{"formula": "MgTa2Sn", "sg": "P4/mmm, No. 123", "xc": "DFT-LDA", "calculated VBM–CBM gap [eV]": 0.00}
{"formula": "SrGaPO", "sg": "P3m1, No. 156", "case": "at the lattice parameters of BaGaPO", "xc": "GGA-PBEsol", "calculated VBM–CBM gap [eV]": 1.47}